First-principles data

Zr substituting for Mo in free-standing monolayer 2H-MoS2 by rev-vdW-DF2 (remark: a lower bound, as the guest's own compounds aren't counted; not checked against measurements) => formation energy when neutral (Mo-rich, with Zr from hcp Zr) -0.19 eV, formation energy when neutral (S-rich, with Zr from hcp Zr) -2.87 eV
C_Se defect in freestanding single-layer 2H-WSe2 at +2% biaxial strain by rev-vdW-DF2 (remark: a lower bound, as the guest's own compounds aren't counted; not checked against measurements) => formation energy when neutral (W-rich, with C from graphite) 2.26 eV, formation energy when neutral (Se-rich, with C from graphite) 2.98 eV